Simulation summary

Formula; Symmetry; Case; Functional; Longest distance from Si to its first shell of neighbours [Å]; Strain normal to the (001) plane [%]
NbTa2Si6; C222; -1% biaxial strain in the (001) plane; r²SCAN; 2.810; 0.354